Computed values

Q: What does DFT (PBEsol) give for ordered Hf$_{1.5}$Ti$_{0.5}$CO (P-3m1)?
A: The cell volume per atom is 11.6 Å^3/atom.